| crystal | system | theory | remark | result |
|---|---|---|---|---|
| amorphous oxide with a metal composition of In:Ga:Zn = 1:4:1 | O atom (bonded to 1 In and 2 Ga; 3.88 Å from the defect) at interstitial H (charge -1; as a hydroxyl; nearest metals Ga at 2.5 Å, In at 2.7 Å, In at 2.8 Å, In at 3.2 Å and Ga at 3.2 Å) | LAK on r2SCAN geometries | such values missed their lab check; a learned potential made the glass; metals trap two of the electrons, and in HSE06 such forms are almost never as stable as charge +1 | quadrupole coupling C_Q of ¹⁷O 4.45 MHz |
| m-hafnium(IV) oxide | Si substitutional on Hf adjacent to a Sn substitutional on Hf (SiHf–SnHf), charge +1, spin 1/2, about C1 symmetry, nucleus: Hf with 7 O at 2.04 to 2.21 Å, 2.18 Å from the atom with the most spin | DD-PBE0 on HSE06 geometries | the isotropic part lacks core polarization | isotropic ¹⁷⁷Hf hyperfine coupling a -18.4 MHz; axial ¹⁷⁷Hf hyperfine coupling b (A∥ = a + 2b) -0.95 MHz |